DFT results

Compound, Symmetry, Functional, States at the Fermi level [per eV per atom]
Ba1 Pt2 Sn4 Sr1, "Amm2, No. 38", r2SCAN meta-GGA, 0.36
As3 La8 P1 S4, "R-3m, No. 166", r2SCAN+rVV10, 0.38
Au1 Ga1 Sr1, "Imm2, No. 44", r2SCAN meta-GGA, 0.49
Ca1 Sn5, "Cmmm, No. 65", r2SCAN meta-GGA, 0.46
Mo8 Ta3 V1, "Immm, No. 71", r2SCAN meta-GGA, 0.42
Sc3ZrIn, C2/m, r2SCAN meta-GGA, 0.79
Ag1 Pd14 Se1, "Amm2, No. 38", r2SCAN meta-GGA, 1.17
B4 Mo2 V1, "Immm, No. 71", r2SCAN meta-GGA, 0.34